DFT results

Calculations on LiCa2Rh2 (Immm) with r²SCAN yield a magnetic moment per atom of 0.00 μB/atom.

Calculations on Gd6Y6Mg3Al10Si6O48 (R-3, No. 148) with r²SCAN yield an E_f of -3.44 eV atom⁻¹.